First-principles data

cubic Y2O3 (Ia-3), Al on Y's site next to Ca on Y's site by PBE0 -> binding energy (positive if they attract) (Al_Y(+1) + Ca_Y(-1) → Al_Y–Ca_Y(0)) 0.51 eV, binding energy (positive if they attract) (Al_Y(0) + Ca_Y(-1) → Al_Y–Ca_Y(-1)) 0.11 eV